{"compound": "monoclinic Zr2VCoCu2", "space_group": "C2/m, no. 12", "method": "PBEsol+SOC", "remark": "doubtful: it includes the strain energy of another functional's geometry", "energy of mixing ΔE_mix (reference states: Zr2VCo3 and Zr2VCu3, both in space group R-3m) [meV/atom]": 14.22}